First-principles data

At the r2SCAN meta-GGA level, a neutral Ni antisite on the Te site (Ni_Te) in NiTe₂ [Pa-3] (supercell size: 24 atoms) (remark: doubtful: the moment doesn't fit the electron count, so bands are partly filled on this k-mesh) shows a total spin magnetic moment of the cell of 1.657 μB and a largest on-site spin moment of 0.911 μB.
According to r2SCAN+D3(BJ), Cl substituting for Te (Cl_Te) (site 2 of 6) in InSb₃Te₆ [R3m] (1 out of 24) has a substitution energy E_sub of -0.5 eV.
At the PBE+D3(BJ) level, CdIn₄As₄S (11-20) [R3m] (film 8.7 angstroms in thickness) (remark: doubtful: it includes the strain energy of another functional's geometry) shows an E_surf of 0.6 J/m2.
According to PW91, a neutral As antisite on the Ga site (As_Ga) (next to 3 As and 1 Sb) in Ga₃AlAs₂Sb₂ [R3m] (pure-element reservoirs, 32-atom supercell) (remark: doubtful: it includes the strain energy of another functional's geometry) has an E_f of 1.4 eV.
At the DFT (PBEsol) level, ordered W₀.₅Mo₀.₅N [P3m1] shows a lattice constant a of 2.905 Å and a cell length c of 6.322 Å.
At the PBE+D3(BJ) level, MoReS₃Se [Pm] shows a lattice constant a of 5.479 Å, a lattice parameter b of 3.143 Å, a cell length c of 12.26 Å, a D_calc of 7.192 g cm⁻³, a mean nearest-neighbor separation of 2.406 Å and a β (conventional cell) of 90.52 °.
At the r2SCAN meta-GGA level, Mg₂Zn₃CdO₆ [Cm] shows an εs of 8.
At the PBE+D3(BJ) level, GaP shows a formation enthalpy of -0.4 eV per atom. In the lab, it shows a formation enthalpy of -24.8 kcal/mol (sphalerite, 298 K, from cell with red phosphorus, emf).